| Compound | Space group | System | Functional | Ba RMS thermal displacement per Cartesian direction at 298 K from PBEsol [angstrom] |
|---|---|---|---|---|
| BaAu2 | P6/mmm, hexagonal | element: Ba | PBEsol, harmonic | 0.115 |